Computed values

Compound & Space group & Functional & Formation energy [eV per atom] & experiment \\
\hline
C15 Ru$_2$La & #227 & PBEsol & -0.06 & - \\
uranium trisilicide & #221 & r²SCAN0 & -0.47 & formation enthalpy -31.6 kcal/mol (298 K) \\